DFT results

B2GP-PLYP-D3(BJ)//ωB97X-D3(BJ) run on gaseous MoCpMe2, name: (cyclopentadienyl)dimethylmolybdenum (remark: not checked against measurements; a ground state's spin is unsure) finished: vertical ionization potential = 6.85 eV, adiabatic ionization energy = 6.13 eV, vertical first electron affinity = 0.75 eV, adiabatic electron affinity = 0.85 eV, VDE (anion) = 0.89 eV
PBE0-D3(BJ)//ωB97X-D3(BJ) run on gaseous IrCp(CO)(N2), name: carbonyl(cyclopentadienyl)(dinitrogen)iridium (remark: not checked against measurements) finished: vertical ionization potential = 7.23 eV, adiabatic ionization energy = 7.09 eV, AEA (anion consists of loosely bound fragments) = 0.13 eV, VDE (anion optimizes to a loose complex of fragments) = 1.78 eV
PBE0-D3(BJ)//ωB97X-D3(BJ) run on gaseous WBr5, name: tungsten pentabromide (remark: not checked against measurements) finished: vertical ionization potential = 8.28 eV, adiabatic ionization energy = 8.21 eV, vertical first electron affinity = 3.17 eV, adiabatic electron affinity = 3.40 eV, VDE (anion) = 3.50 eV
ωB97M-V//ωB97X-D3(BJ) run on gaseous IrF5, name: iridium pentafluoride (remark: not checked against measurements; includes a large, rough spin-orbit shift) finished: vertical ionization potential = 12.57 eV, adiabatic ionization energy = 12.27 eV
PBE0-D3(BJ)//ωB97X-D3(BJ) run on gaseous Si(iPr)Cl3, name: trichloro(isopropyl)silane (remark: not checked against measurements) finished: vertical ionization potential = 10.42 eV, adiabatic ionization energy = 9.53 eV, VDE (anion) = 2.48 eV
r2SCAN-D4//ωB97X-D3(BJ) run on gaseous LaCl3(OH2), name: aquatrichlorolanthanum (remark: not checked against measurements) finished: vertical ionization potential = 10.02 eV, adiabatic ionization energy = 9.55 eV, vertical first electron affinity = 0.71 eV, adiabatic electron affinity = 1.00 eV, VDE (anion) = 1.44 eV
PBE0-D3(BJ)//ωB97X-D3(BJ) run on gaseous GaOF, name: fluorooxogallium (remark: not checked against measurements) finished: vertical ionization potential = 10.67 eV, adiabatic ionization energy = 10.44 eV, vertical first electron affinity = 0.96 eV, adiabatic electron affinity = 1.76 eV, VDE (anion) = 2.79 eV
CCSD(T)//ωB97X-D3(BJ) run on gaseous CH2OMe, name: methoxymethyl radical (remark: not checked against measurements) finished: vertical ionization potential = 7.54 eV, adiabatic EA (anion rearranges during geometry optimization) = 1.82 eV, E(neutral) − E(anion) at the rearranged anion geometry = 1.83 eV
B2GP-PLYP-D3(BJ)//ωB97X-D3(BJ) run on gaseous LaCl3, name: lanthanum trichloride finished: vertical ionization potential = 11.04 eV
r2SCAN-D4//ωB97X-D3(BJ) run on gaseous IrCl2(OH), name: dichloro(hydroxo)iridium (remark: not checked against measurements; a ground state's spin is unsure) finished: vertical ionization potential = 8.84 eV, adiabatic ionization energy = 8.74 eV, vertical first electron affinity = 1.97 eV, adiabatic electron affinity = 2.74 eV
PBE0-D3(BJ)//ωB97X-D3(BJ) run on gaseous CH3C≡CH, name: propyne finished: vertical ionization potential = 10.26 eV, adiabatic ionization energy = 9.97 eV
CCSD(T)//ωB97X-D3(BJ) run on gaseous Si(NC4H8), name: (pyrrolidino)silicon (remark: not checked against measurements) finished: vertical ionization potential = 6.36 eV, adiabatic ionization energy = 6.26 eV
CCSD(T)//ωB97X-D3(BJ) run on gaseous SiH2(thf), name: dihydrido(tetrahydrofuran)silicon (remark: not checked against measurements) finished: vertical ionization potential = 7.40 eV, adiabatic ionization energy = 6.59 eV, AEA (anion consists of loosely bound fragments) = 0.44 eV, VDE (anion optimizes to a loose complex of fragments) = 1.32 eV
B2GP-PLYP-D3(BJ)//ωB97X-D3(BJ) run on gaseous Sn(OH)3, name: trihydroxotin (remark: not checked against measurements) finished: vertical ionization potential = 9.01 eV, adiabatic ionization energy = 8.05 eV, vertical first electron affinity = 2.24 eV, adiabatic electron affinity = 3.02 eV, VDE (anion) = 3.62 eV
B2GP-PLYP-D3(BJ)//ωB97X-D3(BJ) run on gaseous Sn(NMe2)3, name: tris(dimethylamido)tin (remark: not checked against measurements) finished: vertical ionization potential = 6.43 eV, adiabatic ionization energy = 6.23 eV, vertical first electron affinity = 1.47 eV, adiabatic electron affinity = 2.22 eV, VDE (anion) = 2.68 eV
B2GP-PLYP-D3(BJ)//ωB97X-D3(BJ) run on gaseous SbH3, name: antimony trihydride (remark: not checked against measurements) finished: vertical ionization potential = 9.79 eV, adiabatic ionization energy = 9.21 eV
PBE0-D3(BJ)//ωB97X-D3(BJ) run on gaseous GeH2(CF3), name: dihydrido(trifluoromethyl)germanium (remark: not checked against measurements) finished: vertical ionization potential = 9.34 eV, adiabatic ionization energy = 8.38 eV, vertical first electron affinity = 1.60 eV, adiabatic electron affinity = 2.34 eV, VDE (anion) = 2.98 eV
B2GP-PLYP-D3(BJ)//ωB97X-D3(BJ) run on gaseous GeO(OH), name: hydroxooxogermanium (remark: not checked against measurements) finished: vertical ionization potential = 10.53 eV, adiabatic ionization energy = 9.04 eV, vertical first electron affinity = 2.96 eV, adiabatic electron affinity = 3.17 eV, VDE (anion) = 3.35 eV
r2SCAN-D4//ωB97X-D3(BJ) run on gaseous Zn(CF3)2, name: bis(trifluoromethyl)zinc (remark: this method's mean absolute error is over its lab check's limit) finished: vertical ionization potential = 10.57 eV
r2SCAN-D4//ωB97X-D3(BJ) run on gaseous RhBr3, name: rhodium tribromide (remark: not checked against measurements; a ground state's spin is unsure) finished: vertical ionization potential = 9.05 eV, vertical first electron affinity = 2.85 eV, adiabatic electron affinity = 3.93 eV
r2SCAN-D4//ωB97X-D3(BJ) run on gaseous FCO, name: fluoroformyl radical (remark: not checked against measurements) finished: vertical ionization potential = 11.40 eV, vertical first electron affinity = 1.05 eV, electron affinity (adiabatic, anion much stretched) = 2.10 eV, vertical detachment energy (VDE) of the highly stretched anion = 3.51 eV
r2SCAN-D4//ωB97X-D3(BJ) run on gaseous Ta(NtBu)(NH2)2, name: diamido(tert-butylimido)tantalum (remark: not checked against measurements) finished: vertical ionization potential = 6.84 eV, adiabatic ionization energy = 6.24 eV, vertical first electron affinity = 0.34 eV, adiabatic electron affinity = 0.41 eV, VDE (anion) = 0.40 eV
CCSD(T)//ωB97X-D3(BJ) run on gaseous AlMe(OH)2, name: dihydroxo(methyl)aluminium (remark: not checked against measurements) finished: vertical ionization potential = 11.06 eV, adiabatic ionization energy = 9.74 eV
B2GP-PLYP-D3(BJ)//ωB97X-D3(BJ) run on gaseous SiCl(NH2)2, name: diamidochlorosilicon (remark: not checked against measurements) finished: vertical ionization potential = 7.77 eV, adiabatic ionization energy = 6.14 eV, vertical first electron affinity = 0.60 eV, adiabatic electron affinity = 1.48 eV, VDE (anion) = 2.73 eV